HfNiAl₃ [#62] by DFT-r2SCAN -> DOS(EF) 0.36 per eV per atom
Nb₂Ir₂GaSb [#122], Ir-193 Moessbauer spectrometry by DFT-r2SCAN -> isomer shift at Ir nuclei with respect to a metallic Ir absorber 1.22 mm/s
TlCr₅Se₈ [#12] by DFT-r2SCAN -> centroid of the occupied Se 4p PDOS (E_VBM = 0) -3.05 eV
Eu₂MgWO₆ [#87] by DFT-HSE06 -> calculated E_gap 1.33 eV
ZnPtSbO₆ [#163] by DFT-r2SCAN -> N_3d(EF) of Zn in states/(eV·Zn atom) 0.037, N_5d(EF) of Pt in states/(eV·Pt atom) 0.85, N_5s(EF) of Sb in states/(eV·Sb atom) 0.010, N_5p(EF) of Sb in states/(eV·Sb atom) 0.024, N_2p(EF) of O in states/(eV·O atom) 0.35
Na3InCr2O6 [C2/m] by r2SCAN+U -> nearest-neighbour Cr–O distance 2.04 Å, nearest-neighbour In–O distance 2.17 Å, nearest-neighbour Na–O distance 2.30 Å
Ta₅RuRh₄ [#123] by DFT-r2SCAN -> bare Drude plasma energy 6.28 eV, lowest principal unscreened plasma frequency 5.20 eV, lowest plasmon excitation energy 10.11 eV, solar absorptance αs (opaque) 37 %, daylight transmission at 10 nm thickness 16 %, energy width ΔE of the hyperbolic window 0.00 eV
LiCuMgS₂ [#49] by DFT-r2SCAN -> Cu quadrupolar coupling constant CQ (absolute value) 67.1 MHz, highest pure quadrupole resonance frequency of copper 33.9 MHz, magnesium electric field gradient (Vzz) 0.63 ×10²¹ V/m², (Vxx − Vyy)/Vzz at the Mg site 0.93, Mg quadrupolar coupling constant CQ (absolute value) 3.03 MHz, highest pure quadrupole resonance frequency of magnesium 0.810 MHz
BaTi₆O₁₃ (barium hexatitanate) [#2] by DFT-r2SCAN -> electron effective mass m* 5.70 m0
FePd₃Au [#15] by DFT-r2SCAN -> average volume per atom 15.0 Å³ per atom
ScPtAl₅ [#123] by DFT-r2SCAN -> optical absorption per unit volume of a small spherical particle in water between 400 and 700 nm 14 μm²/μm³, optical absorption per unit volume of a small spherical particle in water between 700 and 1350 nm 5.6 μm²/μm³
Li₃Cr₂PaSe₆ [#12] by DFT-r2SCAN -> net magnetization 0.67 μB per atom
monoclinic arsenic(III) telluride by r2SCAN+rVV10 -> C46 5.7 GPa
La₃Au₃Bi₄ [#220] by r2SCAN+rVV10 -> calculated E_gap 0.59 eV
Pd₄Pt₅Cu₂ [#12] by DFT-r2SCAN -> R(450 nm) 66 %, R(550 nm) 72 %, R(633 nm) 75 %, R(650 nm) 76 %
Sc₃Cu₂Si₄ [#12] by DFT-r2SCAN (remark: metallic, and in good metals electrons carry most of the heat) -> ratio of bulk modulus to shear modulus 1.66, speed of longitudinal sound waves 6.94 km/s, shear wave velocity 4.01 km/s, Debye velocity 4.46 km/s, θ_Debye 528 K, minimum lattice thermal conductivity 1.3 W/mK
C₁₄H₁₂N₂O [#2] by r2SCAN+rVV10 -> average QTAIM charge of C 0.19 e, average QTAIM charge of H 0.10 e, average QTAIM charge of O -1.26 e, average QTAIM charge of N -1.33 e
YMg₂Ru [#63] by DFT-r2SCAN -> Y 4d orbital occupancy per atom 2.3, centroid of the occupied Y 4d PDOS (EF = 0) -1.90 eV, Ru 4d orbital occupancy per atom 8.0, centroid of the occupied Ru 4d PDOS (EF = 0) -1.64 eV
C6H10Cl6O2 [P21/c] by r2SCAN+rVV10 -> C11 24.3 GPa, C12 6.0 GPa, C13 4.0 GPa, C22 18.4 GPa, C23 8.6 GPa, C33 16.6 GPa
K₅Pr₄Si₄O₁₆F [#82] by DFT-r2SCAN -> shear modulus 44.8 GPa, Young modulus 117 GPa, Poisson's coefficient ν 0.30, crystallographic density Dx 4.48 g/cm³, modulus of hydrostatic compression 97.9 GPa, universal elastic anisotropy (AU) 0.30
PbSnTe2 [P4/mmm] by r2SCAN+rVV10 -> ratio of bulk modulus to shear modulus 1.55, speed of longitudinal sound waves 3.41 km/s, shear wave velocity 2.01 km/s, Debye velocity 2.22 km/s, θ_Debye 206 K, minimum lattice thermal conductivity 0.40 W/mK; vs expt.: Pb0.50Sn0.50Te (alloy, NaCl type, Fm-3m): Debye temperature 181.7 K (6.8e+19 carriers per cm³, from elastic constants)
VNi6Pt5 [Immm] by r2SCAN + spin-orbit coupling -> MCA constant 2.15 MJ/m³, anisotropy energy E_ani 0.29 meV per magnetic atom, magnetocrystalline anisotropy field μ₀H_A 21 T, hardness parameter κ 6.27, theoretical limit of the magnetic energy product (BH)_max 14 kJ/m³, magnetic polarization J (spin only) 0.26 T
KMnInBr₄ [#11] by r2SCAN+U+rVV10 -> net magnetization 0.00 μB per atom
Rb₄LiNp₃O₁₂ [#139] by r2SCAN+U -> Li quadrupolar coupling constant CQ (absolute value) 0.013 MHz, highest pure quadrupole resonance frequency of lithium 0.007 MHz